Relaxed structures from a DFT study of these cases:
- B on Si's site with added H near the interface of HfO2/SiO2 on Si0.75Ge0.25(001) strained to Si
- B on Si's site near the interface of HfO2/SiO2 on Si0.75Ge0.25(001) strained to Si

They can include metastable forms and reference structures, such as a clean host or a free molecule. Learned potentials proposed many of the starting structures, and made any amorphous part.

A periodic cell (BGe22H5Hf33O130Si99), relaxed in HSE06:
290
Lattice="10.8885 0 0 0 10.8885 0 1.0626 -0.3853 38.1647" pbc="T T T"
O 2.832 2.744 0.119
O 8.306 8.12 0.165
Si 9.47 9.252 0.226
Si 1.585 1.727 0.347
Si 4.04 3.833 0.252
Si 1.984 7.043 0.309
Si 4.052 9.374 0.299
Si 7.19 6.975 0.42
Si 7.485 1.783 0.517
Si 9.115 3.55 0.516
Si 0.229 8.117 1.531
Ge 2.811 0.035 1.562
Si 5.661 2.745 1.648
Si 3.062 5.491 1.648
Si 8.501 0.03 1.656
Ge 5.575 8.174 1.653
Ge 10.936 2.734 1.778
Ge 8.274 5.372 1.752
Si 4.286 1.327 2.966
Ge 1.543 4.199 2.997
Si 9.769 6.777 2.983
Si 1.507 9.504 2.994
Ge 7.008 9.601 3.001
Si 4.323 6.789 3.124
Si 9.751 1.275 3.191
Si 6.896 4.077 3.162
Ge 2.902 2.697 4.344
Si 5.595 -0.001 4.424
Si 8.33 2.695 4.439
Si 0.167 5.48 4.429
Ge 8.363 8.137 4.394
Si 2.921 8.198 4.386
Si 5.644 5.478 4.536
Si 0.241 10.824 4.484
Si 4.273 4.046 5.748
Si 1.507 6.881 5.721
Si 1.574 1.345 5.814
Si 6.961 1.356 5.769
Si 9.712 4.08 5.79
Si 4.291 9.491 5.845
Si 9.725 9.507 5.791
Si 6.988 6.834 5.9
Ge 2.709 5.296 6.996
Ge 8.333 -0.016 7.145
Si 2.96 0.031 7.173
Ge 5.615 2.715 7.171
Si 11.069 2.703 7.156
Si 8.398 5.464 7.178
Ge 11.062 8.156 7.199
Si 5.565 8.096 7.338
H 3.795 6.24 7.884
Si 9.716 1.35 8.535
Si 4.288 1.36 8.592
Si 1.491 4.055 8.598
Ge 6.954 4.173 8.562
Si 9.711 6.794 8.605
Ge 1.62 9.526 8.566
Si 6.99 9.52 8.577
B 4.492 6.973 8.706
Si 5.549 5.632 9.844
Si 5.697 0.033 9.943
Si 11.056 -0.012 9.901
Ge 8.339 2.721 9.941
Si 2.967 2.797 9.911
Ge 3.117 8.08 9.851
Si 11.092 5.466 9.964
Si 8.366 8.194 9.951
Si 1.553 1.4 11.121
Si 9.699 4.118 11.28
Si 4.33 4.186 11.304
Si 1.621 6.828 11.278
Si 6.972 6.838 11.267
Si 4.373 9.547 11.266
Si 9.709 9.551 11.346
Si 7.003 1.355 11.394
Ge 2.957 0.097 12.48
Ge 11.057 2.661 12.535
Si 11.125 8.18 12.64
Si 5.655 2.768 12.718
Si 2.984 5.546 12.691
Ge 8.32 5.482 12.67
Ge 5.696 8.206 12.741
Si 8.343 -0.018 12.786
Ge 1.567 4.083 13.866
Si 1.648 9.595 13.858
Si 4.286 1.348 14.028
Si 9.748 6.858 14.035
Si 9.769 1.322 14.056
Si 6.978 4.109 14.139
Si 4.248 6.924 14.175
Ge 7.044 9.533 14.341
Si 2.642 2.505 15.206
Si 10.905 5.216 15.199
Si 0.55 0.177 15.278
Si 8.701 2.972 15.299
Si 3.27 8.786 15.332
Si 5.853 5.768 15.434
Si 5.059 10.443 15.364
Si 8.269 7.839 15.607
O 1.576 1.374 15.705
O 9.8 4.112 15.76
O 7.085 6.751 15.859
H 0.768 5.827 16.314
O 8.168 2.206 16.642
O 3.065 3.291 16.561
O 11.202 10.255 16.689
H 5.287 -0.002 16.769
O 2.493 8.672 16.806
O 5.146 5.41 16.859
O 8.918 8.068 17.104
Si 1.29 9.375 17.659
Si 7.867 2.719 18.144
Si 2.595 3.384 18.103
O 6.477 3.542 18.054
O 1.076 3.987 18.22
O 10.056 5.919 18.165
Si 5.323 4.651 18.263
Si 9.807 7.507 18.348
O 11.236 8.26 18.355
O 9.231 3.479 18.622
O 2.672 1.914 18.742
O 3.832 4.222 18.764
Si 10.511 4.491 18.797
O 1.968 10.275 18.821
O 7.481 1.5 19.109
O 5.947 5.568 19.444
Si 2.061 0.762 19.672
O 9.034 7.757 19.781
O 11.444 1.261 20.044
O 6.662 10.081 20.128
Si 7.53 0.552 20.402
O 10.719 4.709 20.372
O 9.12 0.254 20.613
O 2.921 0.583 21.021
Si 6.376 5.186 20.96
Si 10.387 1.027 21.215
O 7.817 4.533 21.246
Si 9.197 7.986 21.379
Hf 5.995 8.798 21.448
O 5.269 4.165 21.593
O 6.368 6.658 21.661
O 7.06 1.216 21.788
O 3.242 5.765 21.831
O 10.353 8.945 21.783
Hf 9.709 4.461 21.982
O 4.153 8.232 22.046
O 10.029 2.41 22.058
O 9.312 6.571 22.222
O 7.847 8.554 22.19
O 2.846 3.153 22.331
O 1.556 7.712 22.312
Si 3.88 4.375 22.355
O 11.045 0.28 22.494
Si 3.015 7.194 22.534
O 5.418 10.256 22.734
Hf 3.128 1.04 22.931
O 11.271 4.806 23.309
Hf 0.698 9.239 23.293
O 2.595 9.964 23.443
Hf 7.571 6.632 23.481
Hf 6.574 0.85 23.679
O 4.883 1.934 23.732
O 1.581 1.824 23.882
O 3.835 4.604 24.009
O 6.465 5.009 23.988
Hf 10.432 1.546 24.109
O 8.849 4.865 24.104
O 8.401 1.984 24.162
O 3.345 7.214 24.206
O 5.877 7.606 24.209
Hf 1.839 3.833 24.337
Hf 4.443 9.195 24.285
O 11.457 7.829 24.822
Hf 10.419 6.033 24.888
O 8.721 7.436 24.941
O 10.637 10.615 24.895
O 6.216 10.156 25.051
O 3.708 0.331 25.233
Hf 7.494 3.608 25.177
Hf 5.037 5.918 25.153
O 10.999 3.065 25.42
O 1.369 5.485 25.616
O 6.568 1.678 25.684
Hf 4.531 2.186 25.867
O 2.708 3.007 26.052
O 5.579 4.007 26.094
Hf 2.152 7.316 26.171
O 3.704 8.773 26.185
O 6.692 6.266 26.494
O 3.748 6.024 26.67
O 8.607 9.762 26.68
O 9.78 5.993 26.765
Hf 6.825 -0.248 26.912
Hf 8.297 7.575 26.941
Hf 10.526 10.426 26.949
O 1.455 0.771 27.021
O 1.277 9.118 27.035
O 7.98 3.749 27.073
Hf 3.018 10.468 27.073
O 9.926 1.453 27.205
Hf 0.932 2.708 27.319
O 4.689 0.897 27.511
O 6.502 8.823 27.724
Hf 6.505 4.913 28.059
O 1.935 6.896 28.228
O 9.97 7.926 28.183
O 7.256 1.135 28.341
O 10.381 3.909 28.363
Hf 8.868 2.493 28.541
O 2.236 3.779 28.481
O 4.903 3.677 28.633
Hf 3.373 5.463 28.653
O 8.021 6.167 28.708
Hf 9.952 5.853 28.907
O 5.211 6.394 29.008
O 2.768 9.71 29.037
O 10.618 10.322 29.029
Hf 0.827 8.504 29.138
Hf 5.59 1.875 29.363
O 0.915 1.862 29.524
O 7.292 3.457 29.572
Hf 5.764 8.33 29.553
O 5.4 10.48 29.813
O 3.726 1.502 30.061
O 11.059 6.929 30.275
O 9.26 1.86 30.43
Hf 2.351 2.964 30.363
O 2.888 5.099 30.537
O 7.374 8.21 30.538
Hf 10.887 0.477 30.743
Hf 3.605 10.36 30.686
O 9.538 4.634 30.922
O 0.896 9.348 31.047
O 4.411 8.477 31.062
O 5.851 2.483 31.41
Hf 7.924 3.228 31.561
O 1.942 0.834 31.763
O 1.061 3.676 31.828
Si 10.58 4.482 32.135
Si 7.71 8.399 32.103
O 3.509 3.379 32.223
O 7.069 4.91 32.25
Hf 11.157 7.855 32.305
O 9.878 0.086 32.439
O 2.395 7.205 32.425
O 9.168 7.836 32.361
O 7.465 9.942 32.488
Hf 2.514 5.177 32.618
Si 4.826 2.588 32.678
O 7.815 1.696 32.8
O 11.239 5.801 32.777
O 6.506 7.58 32.919
O 3.21 9.83 32.866
O 4.245 1.11 33.043
Si 8.412 0.237 33.091
O 4.73 5.943 33.105
Hf 4.053 7.943 33.127
Si 2.738 0.463 33.153
O 9.775 3.572 33.246
Si 6.377 5.931 33.254
O 5.42 3.296 34.021
O 11.18 8.698 34.104
O 1.913 0.773 34.468
O 2.44 5.185 34.58
O 8.267 0.051 34.714
O 7.183 5.832 34.668
Si 9.98 3.415 34.904
O 3.419 7.591 34.984
O 11.506 2.868 35.251
O 8.794 2.479 35.436
O 9.621 4.888 35.448
O 9.26 7.442 35.419
O 3.482 2.509 35.507
Si 5.106 2.765 35.546
Si 10.754 8.115 35.536
Si 1.95 1.935 35.605
Si 8.48 6.041 35.632
Si 2.441 6.431 35.604
Si 7.804 1.219 35.725
O 6.193 1.542 35.664
O 11.825 6.96 35.887
O 5.439 3.74 36.812
O 10.808 9.176 36.796
O 1.859 1.232 37.059
O 2.836 5.853 37.076
O 7.854 5.976 37.128
O 8.103 0.76 37.235
H 5.764 9.561 37.256
H 10.666 3.597 37.359
O 3.995 7.897 38

A periodic cell (BGe22H5Hf33O130Si99, charge -1, net moment 1 μB), relaxed in HSE06:
290
Lattice="10.8885 0 0 0 10.8885 0 1.0626 -0.3853 38.1647" pbc="T T T"
O 2.864 2.78 0.076
O 8.336 8.149 0.136
Si 4.058 3.886 0.238
Si 9.495 9.286 0.224
Si 2.035 7.098 0.309
Si 4.101 9.416 0.315
Si 1.625 1.759 0.354
Si 7.236 6.995 0.435
Si 7.512 1.819 0.519
Si 9.154 3.579 0.522
Si 0.281 8.166 1.505
Ge 2.859 0.084 1.585
Si 5.694 2.819 1.614
Si 8.524 0.063 1.653
Si 3.078 5.526 1.655
Ge 5.609 8.19 1.658
Ge 0.09 2.766 1.787
Ge 8.347 5.411 1.772
Si 4.318 1.444 2.957
Ge 1.571 4.23 3.026
Si 9.885 6.808 2.975
Si 1.538 9.538 2.994
Ge 7.037 9.627 2.994
Si 4.348 6.814 3.134
Si 9.779 1.302 3.191
Si 6.929 4.117 3.153
Ge 8.454 8.169 4.332
Si 5.627 0.087 4.362
Si 8.357 2.73 4.437
Ge 2.957 2.785 4.407
Si 2.916 8.201 4.392
Si 0.272 -0.032 4.489
Si 0.25 5.533 4.487
Si 5.653 5.478 4.541
Si 4.287 9.608 5.721
Si 1.599 1.382 5.822
Si 6.987 1.382 5.764
Si 9.74 4.114 5.794
Si 1.639 6.844 5.84
Si 7.091 6.843 5.781
Si 9.756 9.527 5.789
Si 4.253 4.169 5.869
Si 5.856 8.413 6.926
Ge 8.382 0.03 7.143
Si 2.959 0.031 7.177
Ge 5.613 2.722 7.152
Si 0.222 2.755 7.167
Si 8.39 5.473 7.184
Ge 11.077 8.146 7.179
Ge 3.016 5.581 7.356
H 4.91 7.342 8.105
Si 9.757 1.39 8.533
Si 1.553 4.12 8.546
Si 4.285 1.366 8.588
Ge 6.929 4.169 8.566
Si 9.716 6.793 8.601
Ge 1.619 9.501 8.57
Si 7.034 9.568 8.558
B 4.137 6.612 8.793
Si 5.662 0.001 9.931
Si 11.042 -0.033 9.894
Ge 8.32 2.707 9.934
Si 2.923 2.775 9.903
Si 5.435 5.516 9.882
Ge 3.026 7.984 9.887
Si 8.325 8.158 9.936
Si 11.079 5.429 9.953
Si 1.533 1.367 11.122
Si 6.897 6.79 11.227
Si 4.335 9.483 11.235
Si 9.676 4.096 11.274
Si 1.539 6.795 11.325
Si 9.672 9.522 11.332
Si 6.976 1.324 11.383
Si 4.289 4.087 11.355
Ge 2.938 0.05 12.468
Ge 11.033 2.635 12.531
Ge 8.273 5.459 12.643
Si 2.947 5.506 12.693
Ge 5.662 8.167 12.729
Si 11.061 8.158 12.668
Si 8.316 -0.044 12.777
Si 5.628 2.699 12.751
Ge 1.536 4.049 13.879
Si 1.617 9.566 13.861
Si 4.256 1.286 14.045
Si 9.688 6.823 14.039
Si 9.742 1.295 14.052
Si 6.952 4.081 14.132
Si 4.214 6.883 14.17
Ge 7.012 9.498 14.328
Si 2.616 2.466 15.208
Si 10.866 5.19 15.194
Si 0.525 0.154 15.278
Si 8.676 2.951 15.291
Si 3.238 8.741 15.329
Si 5.823 5.737 15.428
Si 5.028 10.385 15.373
Si 8.224 7.807 15.607
O 1.542 1.351 15.734
O 9.772 4.083 15.782
O 7.036 6.73 15.892
H 0.721 5.815 16.309
O 8.136 2.191 16.642
O 3.056 3.254 16.565
O 11.174 10.229 16.696
H 5.257 -0.073 16.784
O 2.464 8.635 16.815
O 5.118 5.364 16.858
O 8.883 8.042 17.111
Si 1.264 9.347 17.655
Si 7.853 2.697 18.143
Si 2.581 3.356 18.098
O 6.461 3.519 18.097
O 1.062 3.962 18.223
O 10.03 5.897 18.18
Si 5.3 4.627 18.265
Si 9.78 7.487 18.343
O 11.208 8.239 18.367
O 9.218 3.451 18.635
O 2.656 1.89 18.75
O 3.811 4.194 18.776
Si 10.496 4.466 18.79
O 1.942 10.245 18.828
O 7.48 1.47 19.107
O 5.918 5.559 19.447
Si 2.041 0.734 19.666
O 9.013 7.738 19.788
O 11.427 1.241 20.048
O 6.652 10.063 20.136
Si 7.519 0.535 20.403
O 10.71 4.684 20.371
O 9.105 0.231 20.636
O 2.899 0.562 21.023
Si 6.364 5.173 20.954
Si 10.375 1.011 21.22
O 7.806 4.525 21.248
Si 9.188 7.971 21.38
Hf 5.987 8.778 21.448
O 5.263 4.15 21.599
O 6.357 6.642 21.664
O 7.044 1.207 21.786
O 3.234 5.754 21.836
O 10.341 8.93 21.793
Hf 9.701 4.447 21.974
O 10.02 2.395 22.065
O 4.143 8.221 22.053
O 9.308 6.557 22.228
O 7.837 8.536 22.196
O 2.836 3.142 22.333
O 1.547 7.699 22.319
Si 3.873 4.362 22.355
O 11.039 0.267 22.501
Si 3.006 7.182 22.538
O 5.413 10.24 22.735
Hf 3.117 1.027 22.924
O 11.262 4.792 23.31
Hf 0.689 9.229 23.296
O 2.588 9.952 23.448
Hf 7.565 6.617 23.479
Hf 6.566 0.839 23.675
O 4.874 1.921 23.728
O 1.574 1.812 23.884
O 3.829 4.591 24.011
O 6.457 4.995 23.99
Hf 10.426 1.536 24.112
O 8.841 4.854 24.111
O 8.394 1.971 24.164
O 3.338 7.202 24.21
O 5.87 7.593 24.211
Hf 1.831 3.822 24.336
Hf 4.438 9.183 24.285
O 11.45 7.822 24.827
Hf 10.412 6.025 24.886
O 8.714 7.428 24.939
O 10.632 10.606 24.9
O 6.211 10.147 25.053
O 3.703 0.321 25.235
Hf 7.488 3.597 25.177
Hf 5.031 5.906 25.154
O 10.995 3.054 25.423
O 1.364 5.477 25.613
O 6.561 1.669 25.682
Hf 4.524 2.176 25.862
O 2.703 2.999 26.054
O 5.573 3.997 26.097
Hf 2.146 7.307 26.173
O 3.7 8.764 26.187
O 6.688 6.261 26.493
O 3.744 6.016 26.671
O 8.602 9.76 26.681
O 9.78 5.993 26.765
Hf 6.819 -0.248 26.912
Hf 8.295 7.572 26.939
O 1.453 0.764 27.023
O 1.276 9.113 27.037
Hf 10.521 10.419 26.955
O 7.978 3.746 27.071
Hf 3.015 10.46 27.075
O 9.925 1.447 27.209
Hf 0.934 2.702 27.325
O 4.687 0.893 27.509
O 6.496 8.822 27.723
Hf 6.506 4.912 28.061
O 1.936 6.894 28.229
O 9.97 7.929 28.179
O 7.255 1.137 28.339
O 10.382 3.909 28.359
Hf 8.869 2.493 28.544
O 2.238 3.779 28.482
O 4.905 3.68 28.639
Hf 3.375 5.462 28.659
O 8.021 6.17 28.706
Hf 9.954 5.853 28.908
O 5.214 6.395 29.008
O 2.77 9.71 29.039
O 10.618 10.321 29.034
Hf 0.827 8.504 29.141
Hf 5.593 1.877 29.367
O 0.92 1.863 29.521
O 7.298 3.463 29.571
Hf 5.767 8.332 29.555
O 5.405 10.485 29.814
O 3.727 1.504 30.057
O 11.062 6.929 30.269
O 9.267 1.865 30.427
Hf 2.354 2.967 30.367
O 2.892 5.099 30.539
O 7.378 8.214 30.538
Hf 10.892 0.479 30.748
Hf 3.609 10.364 30.689
O 9.546 4.643 30.913
O 0.899 9.351 31.047
O 4.414 8.481 31.055
O 5.853 2.495 31.403
Hf 7.929 3.238 31.566
O 1.945 0.839 31.763
O 1.064 3.678 31.826
Si 10.584 4.487 32.13
Si 7.719 8.402 32.104
O 3.511 3.381 32.223
O 7.08 4.92 32.252
Hf 11.167 7.859 32.315
O 9.88 0.096 32.44
O 2.404 7.205 32.419
O 9.178 7.839 32.352
O 7.474 9.945 32.487
Hf 2.519 5.18 32.63
Si 4.831 2.593 32.677
O 7.813 1.698 32.785
O 11.246 5.804 32.773
O 6.514 7.585 32.918
O 3.214 9.834 32.856
O 4.254 1.109 33.026
Si 8.413 0.244 33.095
O 4.741 5.949 33.109
Hf 4.062 7.947 33.129
Si 2.745 0.468 33.154
O 9.773 3.579 33.234
Si 6.389 5.936 33.266
O 5.435 3.303 34.009
O 11.187 8.711 34.098
O 1.927 0.777 34.469
O 2.451 5.208 34.583
O 8.263 0.067 34.713
O 7.198 5.844 34.675
Si 9.991 3.426 34.901
O 3.423 7.615 34.972
O 11.518 2.874 35.229
O 8.797 2.494 35.415
O 9.639 4.904 35.429
O 9.271 7.457 35.405
O 3.491 2.528 35.476
Si 5.115 2.79 35.546
Si 10.763 8.136 35.54
Si 1.964 1.947 35.608
Si 8.498 6.055 35.643
Si 2.453 6.454 35.613
Si 7.811 1.238 35.734
O 6.201 1.565 35.667
O 11.833 6.976 35.876
O 5.445 3.791 36.783
O 10.826 9.206 36.781
O 1.884 1.256 37.06
O 2.871 5.896 37.074
O 7.894 5.983 37.139
O 8.132 0.786 37.232
H 5.818 9.616 37.279
H 10.691 3.617 37.355
O 4.057 7.938 37.974

A periodic cell (BGe22H5Hf33O130Si99, charge -1, net moment 1 μB), relaxed in HSE06:
290
Lattice="10.8885 0 0 0 10.8885 0 1.0626 -0.3853 38.1647" pbc="T T T"
O 2.825 2.73 0.087
O 8.292 8.11 0.131
Si 9.458 9.239 0.233
Si 1.576 1.72 0.348
Si 4.032 3.818 0.26
Si 1.972 7.025 0.32
Si 4.039 9.351 0.292
Si 7.17 6.973 0.415
Si 7.479 1.771 0.526
Si 9.108 3.536 0.515
Ge 2.794 0.011 1.544
Si 0.213 8.101 1.533
Si 8.493 0.018 1.664
Si 5.649 2.721 1.651
Ge 8.246 5.36 1.73
Si 3.052 5.475 1.656
Ge 5.565 8.17 1.66
Ge 10.936 2.735 1.782
Si 4.272 1.291 2.951
Ge 1.541 4.188 3.021
Si 9.738 6.754 2.968
Si 1.496 9.493 2.992
Ge 7.001 9.591 3.012
Si 4.313 6.781 3.13
Si 9.747 1.27 3.193
Si 6.881 4.067 3.157
Ge 2.917 2.674 4.342
Si 5.582 -0.013 4.429
Si 8.325 2.696 4.44
Si 0.149 5.485 4.422
Ge 8.355 8.12 4.398
Si 2.908 8.191 4.391
Si 5.636 5.466 4.54
Si 0.239 10.821 4.488
Si 4.25 4.04 5.739
Si 1.488 6.864 5.703
Si 1.574 1.345 5.82
Si 6.952 1.356 5.769
Si 9.715 4.077 5.794
Si 9.721 9.5 5.792
Si 6.973 6.828 5.91
Si 4.29 9.471 5.857
Ge 2.635 5.236 6.895
Ge 8.323 -0.023 7.142
Si 2.963 0.027 7.174
Ge 5.614 2.732 7.167
Si 11.068 2.699 7.168
Si 8.398 5.463 7.178
Ge 11.076 8.158 7.194
Si 5.553 8.078 7.367
H 3.776 6.227 8.067
Si 9.71 1.339 8.527
Si 4.292 1.369 8.589
Si 1.493 4.058 8.563
Ge 6.952 4.184 8.572
Si 9.721 6.797 8.601
Ge 1.637 9.517 8.575
Si 6.986 9.514 8.566
B 4.507 6.973 8.746
Si 5.705 0.04 9.938
Si 11.066 -0.01 9.895
Ge 8.348 2.726 9.935
Si 2.973 2.821 9.898
Si 5.574 5.665 9.865
Ge 3.155 8.094 9.871
Si 8.376 8.202 9.946
Si 11.117 5.471 9.951
Si 1.567 1.413 11.108
Si 9.716 4.13 11.268
Si 4.349 4.197 11.296
Si 1.636 6.842 11.273
Si 7.004 6.842 11.28
Si 4.381 9.572 11.279
Si 9.722 9.557 11.343
Si 7.012 1.364 11.39
Ge 2.97 0.126 12.488
Ge 11.069 2.671 12.524
Si 11.14 8.188 12.641
Si 5.668 2.779 12.716
Ge 8.356 5.495 12.677
Si 2.997 5.552 12.684
Ge 5.711 8.216 12.738
Si 8.356 -0.009 12.782
Ge 1.579 4.089 13.861
Si 1.663 9.609 13.856
Si 4.303 1.366 14.039
Si 9.784 1.334 14.051
Si 6.999 4.121 14.131
Si 9.775 6.868 14.052
Si 4.261 6.93 14.171
Ge 7.056 9.543 14.339
Si 2.652 2.513 15.204
Si 10.926 5.22 15.206
Si 0.565 0.191 15.274
Si 8.718 2.987 15.293
Si 3.284 8.793 15.325
Si 5.872 5.777 15.425
Si 5.072 10.45 15.364
Si 8.277 7.85 15.604
O 1.589 1.384 15.723
O 9.818 4.118 15.781
O 7.095 6.762 15.878
H 0.794 5.813 16.329
O 8.175 2.225 16.643
O 3.071 3.303 16.567
O 11.21 10.267 16.692
H 5.293 -0.003 16.775
O 2.504 8.679 16.808
O 5.167 5.404 16.856
O 8.921 8.081 17.113
Si 1.299 9.383 17.649
Si 7.878 2.723 18.143
Si 2.604 3.394 18.102
O 6.48 3.536 18.093
O 1.084 3.992 18.237
O 10.062 5.93 18.178
Si 5.33 4.655 18.26
Si 9.816 7.52 18.344
O 11.245 8.272 18.362
O 9.236 3.487 18.639
O 2.682 1.927 18.754
O 3.838 4.234 18.77
Si 10.517 4.5 18.796
O 1.975 10.28 18.823
O 7.509 1.493 19.106
O 5.948 5.579 19.447
Si 2.066 0.767 19.665
O 9.045 7.765 19.788
O 0.559 1.265 20.044
O 6.67 10.083 20.132
Si 7.539 0.554 20.401
O 10.722 4.716 20.377
O 9.125 0.249 20.636
O 2.922 0.587 21.021
Si 6.375 5.189 20.957
Si 10.397 1.029 21.217
O 7.815 4.539 21.257
Si 9.2 7.987 21.383
Hf 5.998 8.796 21.441
O 5.268 4.167 21.594
O 6.364 6.657 21.668
O 7.059 1.222 21.785
O 3.241 5.769 21.834
O 10.345 8.95 21.807
Hf 9.711 4.463 21.977
O 10.035 2.41 22.064
O 4.156 8.235 22.054
O 9.316 6.573 22.229
O 7.844 8.55 22.192
O 2.842 3.158 22.333
O 1.558 7.717 22.315
Si 3.879 4.377 22.353
O 11.064 0.286 22.496
Si 3.015 7.197 22.537
O 5.427 10.251 22.732
Hf 3.124 1.043 22.925
O 11.271 4.807 23.313
Hf 0.702 9.244 23.3
O 2.601 9.967 23.446
Hf 7.571 6.629 23.479
Hf 6.575 0.852 23.673
O 4.881 1.931 23.728
O 1.584 1.828 23.889
O 3.836 4.605 24.009
O 6.464 5.006 23.991
Hf 10.435 1.549 24.109
O 8.848 4.866 24.11
O 8.403 1.983 24.163
O 3.345 7.214 24.209
O 5.878 7.603 24.216
Hf 1.84 3.836 24.339
Hf 4.448 9.195 24.284
O 11.458 7.832 24.826
Hf 10.418 6.036 24.888
O 8.718 7.437 24.943
O 10.637 10.617 24.895
O 6.219 10.158 25.05
O 3.71 0.331 25.239
Hf 7.494 3.607 25.178
Hf 5.038 5.917 25.155
O 10.999 3.065 25.422
O 1.369 5.487 25.618
O 6.568 1.679 25.681
Hf 4.531 2.183 25.866
O 2.71 3.009 26.054
O 5.579 4.006 26.096
Hf 2.154 7.316 26.174
O 3.706 8.774 26.186
O 6.692 6.266 26.496
O 3.748 6.023 26.671
O 8.607 9.762 26.681
O 9.781 5.995 26.766
Hf 6.825 -0.246 26.911
Hf 8.296 7.575 26.943
O 1.456 0.77 27.02
O 1.279 9.118 27.037
Hf 10.526 10.425 26.951
O 7.98 3.75 27.073
Hf 3.019 10.467 27.077
O 9.926 1.452 27.206
Hf 0.933 2.707 27.322
O 4.691 0.898 27.511
O 6.497 8.827 27.723
Hf 6.506 4.913 28.062
O 1.941 6.899 28.23
O 9.97 7.928 28.183
O 7.257 1.136 28.34
O 10.381 3.91 28.361
Hf 8.869 2.493 28.544
O 2.235 3.78 28.48
O 4.903 3.68 28.634
Hf 3.375 5.462 28.657
O 8.02 6.168 28.708
Hf 9.952 5.852 28.91
O 5.212 6.395 29.008
O 2.769 9.714 29.042
O 10.618 10.322 29.029
Hf 0.826 8.503 29.142
Hf 5.59 1.876 29.367
O 0.913 1.863 29.518
O 7.292 3.457 29.571
Hf 5.758 8.334 29.554
O 5.402 10.488 29.817
O 3.722 1.506 30.053
O 11.062 6.925 30.27
O 9.262 1.862 30.428
Hf 2.347 2.965 30.365
O 2.886 5.096 30.536
O 7.37 8.21 30.532
Hf 10.886 0.476 30.745
Hf 3.607 10.365 30.692
O 9.537 4.638 30.915
O 0.886 9.347 31.047
O 4.408 8.482 31.06
O 5.845 2.487 31.407
Hf 7.922 3.23 31.566
O 1.937 0.834 31.757
O 1.054 3.675 31.825
Si 10.574 4.483 32.133
Si 7.706 8.395 32.099
O 3.503 3.376 32.22
O 7.057 4.912 32.233
O 9.164 7.83 32.348
Hf 11.153 7.856 32.316
O 9.872 0.086 32.434
O 2.389 7.204 32.422
O 7.463 9.938 32.481
Hf 2.51 5.176 32.624
Si 4.821 2.587 32.678
O 7.807 1.689 32.785
O 11.234 5.8 32.775
O 6.499 7.578 32.91
O 3.198 9.828 32.863
O 4.239 1.101 33.022
Si 8.405 0.234 33.091
O 4.721 5.943 33.096
Hf 4.043 7.941 33.137
Si 2.73 0.463 33.152
O 9.758 3.575 33.236
Si 6.369 5.929 33.246
O 5.415 3.291 34.018
O 11.166 8.705 34.101
O 1.903 0.773 34.46
O 2.438 5.182 34.576
O 8.258 0.048 34.708
O 7.177 5.826 34.652
Si 9.969 3.414 34.904
O 3.409 7.582 34.981
O 11.497 2.868 35.228
O 8.78 2.474 35.416
O 9.607 4.888 35.438
O 9.248 7.441 35.395
O 3.473 2.505 35.483
Si 10.74 8.116 35.538
Si 1.94 1.936 35.604
Si 5.099 2.76 35.551
Si 8.467 6.044 35.63
Si 2.429 6.423 35.613
Si 7.795 1.214 35.729
O 6.184 1.533 35.652
O 11.81 6.953 35.859
O 5.433 3.734 36.81
O 10.801 9.17 36.794
O 1.846 1.233 37.05
O 2.809 5.838 37.076
O 7.829 5.985 37.111
O 8.102 0.756 37.23
H 5.75 9.53 37.243
H 10.646 3.561 37.345
O 3.996 7.86 37.981
